Simulation summary

* non-crystalline InGaZnO<sub>4</sub> formed by cooling at 270 kelvin per picosecond, O atom (bonded to 2 In and 2 Zn; 3.74 Å from the defect) at interstitial H (charge -1; as a hydroxyl; nearest metals Ga at 2.5 Å, Zn at 2.6 Å, Zn at 2.7 Å, In at 2.7 Å and Zn at 2.8 Å): DFT-r2SCAN (remark: such values missed their lab check; a learned potential made the glass; it may ionize in a larger cell; metals trap two of the electrons, and in HSE06 such forms are almost never as stable as charge +1; includes a lasting rearrangement of the glass) ¹⁷O QCC (C_Q) 2.77 MHz, asymmetry parameter of the nuclear quadrupole interaction 0.57